According to r²SCAN, Pt2 Si3 [P6₃/mmc, #194] has a ρλ along the worst axis of 20.6 ×10⁻¹⁶ Ω m².

According to r²SCAN+rVV10, Ag1 Au1 Se2 Te2 [P2/c, #13] has a ρλ along the worst axis of 359 ×10⁻¹⁶ Ω m².

At the r²SCAN level, Ga5 Ni3 Sc2 [Cmc2₁, #36] shows a ρλ along the worst axis of 65.0 ×10⁻¹⁶ Ω m².

According to r²SCAN, As3 Sn3 Y10 [P-62m, #189] has a ρλ along the worst axis of 41.7 ×10⁻¹⁶ Ω m².